Calculated properties

- non-crystalline HfO$_2$ with 6.7 surface OH groups per square nanometer, reaction HfCp(NMe2)3 → Hf(C5H5)(NMe2)2* + NMe2* (HfCp(NMe2)3 = (cyclopentadienyl)tris(dimethylamido)hafnium), 1.19 nm² cell: r2SCAN+rVV10 (remark: not checked against measurements; one patch of a glass that a learned potential made; the path is probably at a poor site) reaction energy (from the separated reactants to the adsorbed products, with the surface annealed) -1.46 eV
- a-InGaZnO (In:Ga:Zn = 1:2:1), O atom (bonded to 2 In and 1 Ga; 3.76 Å from the defect) at an O vacancy holding one H (charge +1; as H on metal; the missing O was bonded to 1 In, 1 Ga and 1 Zn; nearest metals Ga at 1.8 Å, In at 2.1 Å, Zn at 2.5 Å, Ga at 2.8 Å and Zn at 3.4 Å): LAK on r2SCAN geometries (remark: such values missed their lab check; a learned potential made the glass) quadrupole coupling C_Q of ¹⁷O 5.17 MHz
- bare (10$\bar{1}$0) face of hexagonal wurtzite ZnO, reaction Zn* + 2 HCl(g) + THF(g) → Zn vacancy holding 2 H + ZnCl2(THF)(g) at a top Zn atom (originally bonded to 3 O), 1.34 nm² cell: rev-vdW-DF2//r2SCAN+rVV10 (remark: not checked against measurements) overall reaction energy per atom removed -1.92 eV
- CH3Cl adsorbed on hydroxylated α-Al2O3(0001), with 15.3 bridging OH per nm², coverage 0.73 per nm², intact: rev-vdW-DF2//r2SCAN+rVV10 (remark: not checked against measurements) adsorption energy (negative if bound) -0.36 eV
- oxygen vacancy in amorphous InGaZnO$_4$ (cooling rate 3 K/ps), 168-atom sample no. 7: HSE06 (relaxed in HSE06) (remark: a learned potential made the glass; not checked against measurements; the RPA puts such levels lower in energy) transition level below conduction band (+2/0, between each charge's most stable site) 0.20 eV
- a-InGaZnO (In:Ga:Zn = 1:3:6), O atom (bonded to 1 In, 1 Ga and 1 Zn; 3.46 Å from the defect) at an O vacancy holding two H (charge 0; as two H on metals; the missing O was bonded to 1 In, 1 Ga and 1 Zn; nearest metals Ga at 2.2 Å, Zn at 2.2 Å, In at 2.3 Å, Zn at 3.3 Å and Zn at 3.5 Å): r2SCAN (remark: such values missed their lab check; a learned potential made the glass) quadrupole coupling C_Q of ¹⁷O 5.35 MHz, field-gradient asymmetry η 0.42
- 5-atom manganese nucleus on clean TiN(111) (Ti-terminated), lowest form found, unreacted with the surface: r2SCAN+rVV10 (remark: this method missed its lab check; the slab's magnetism may be an artefact) binding energy per atom against isolated adatoms (positive if bound) 0.27 eV, energy to detach one atom as an isolated adatom 0.11 eV, binding energy per atom against free atoms (positive if bound) 3.32 eV, energy to split into adsorbed clusters of 3 and 2 atoms 0.54 eV
- the gas-phase dissociation SiHMe(OEt)2 → SiMe(OEt)2 + H: B2GP-PLYP-D3(BJ)//ωB97X-D3(BJ) (remark: not checked against measurements) bond dissociation energy at 0 K 3.97 eV
- clean Si(001)-2×1 with +1.5% in-plane biaxial strain, reaction Ge2H6(g) → GeH3* + GeH3* (dissociative adsorption; the two halves go to facing atoms of two dimer rows) at whichever two nearby dimer atoms give the lowest path (bare Si and bare Si), 2.44 nm² cell: rev-vdW-DF2//r2SCAN+rVV10 (remark: not checked against measurements) adsorption energy before reaction (negative if bound) -0.49 eV, reaction energy (from the separated reactants to the product, at the best site found) -2.40 eV
- layered hexagonal (held flat) AlN with Sc on 25% of the cation sites, with the dopants filling whole columns along c, stress-free, Al36Sc12N48 cell: r2SCAN+rVV10 volume per cation site 21.24 Å³, c/a ratio 1.266
- Cu vacancy in the (110) surface of fcc Cu, in a larger cell of 160 sites, ideal cut: r2SCAN (remark: not checked against measurements) formation energy (against the bulk) 0.35 eV
- wurtzite BeO: HSE06 (partly with r2SCAN force constants) + 3- and 4-phonon and isotope scattering (remark: not checked against measurements) mean phonon scattering rate at 300 K (3 THz) 12 ns⁻¹, mean phonon scattering rate at 300 K (4 THz) 22 ns⁻¹, mean phonon scattering rate at 300 K (6 THz) 51 ns⁻¹, mean phonon scattering rate at 300 K (8 THz) 75 ns⁻¹, mean phonon scattering rate at 300 K (12 THz) 73 ns⁻¹, mean phonon scattering rate at 300 K (16 THz) 85 ns⁻¹